First-principles data

At the HSE06 level, Hf-site Sc neighboring an O vacancy in monoclinic HfO2 in P21/c (charge 0, spin 1/2, on the O site with 3 Hf at a mean 2.08 Å, about C1 symmetry, nucleus: O with 2 Hf at 2.02 to 2.04 Å and 1 Sc at 2.12 Å, 3.65 Å from the atom with the most spin) shows an integrated p spin density inside the atomic PAW sphere of 0.010 electrons.